| Compound | Space group | Case | Theory | Remark | Result |
|---|---|---|---|---|---|
| In3AlAs2Sb2 | Amm2 | neutral F interstitial, 32-atom cell, from the pure elements | DFT (LDA) | doubtful: it includes the strain energy of another functional's geometry | formation energy -3.55 eV |
| hexagonal intermetallic NbAu$_{2}$ | P6/mmm | Co$_\text{Au}$, 1 of 18 replaced | DFT-PBEsol | doubtful | substitution energy 0.21 eV |
| rhombohedral nickel(III) fluoride (NiF$_{3}$) | R$\bar{3}$ | (11$\bar{2}$0) surface, 4.8 Å thick layer | DFT-HSE06 | - | net magnetic moment 0.25 μB per atom |
| Pb6SSe3Te2 | P4mm | neutral S-on-Se antisite (site 3 of 3), 24-atom cell | DFT-HSE06 | - | theoretical widest gap near the Fermi level 0.904 eV; theoretical gap between filled and empty levels 0.904 eV |